First-principles data

Formula & System & Method & Remark & Mean ICOHP of the intact back bonds to Ir before the modification (surface Ir bonded to 1 N of the added atoms) [eV] & Mean ICOHP of the intact back bonds to Ir after the modification (surface Ir bonded to 1 N of the added atoms) [eV] \\
\hline
Ir(111) + 7.9 N/nm² (adsorbed on the bare surface) & cell area 0.76 nm² & r²SCAN+rVV10 & from a provisional projection & -1.53 & -1.34 \\